DFT results

compound & system & theory & remark & ⟨dM–H₂O⟩ for 1-coordinate surface H₂O [angstrom] & average net charge from Bader analysis of surface H₂O coordinated to 1 metal center [e] \\
\hline
a free-standing (100) film of 8 cation layers cut from rock salt (Fm-3m) MgO & 2×2 cell, with 2 HF taken up on each face per 35 Å² cell & r²SCAN+rVV10 & not checked against measurements & 2.03 & -0.02 \\
a free-standing (100) film of 8 cation layers cut from tetragonal (P42/nmc) HfO2 & indexed on a 3.6 × 3.6 × 5.2 Å cell, with 2 H2O taken up on each face per 37 Å² cell & r²SCAN+rVV10 & not checked against measurements & 2.26 & 0.02 \\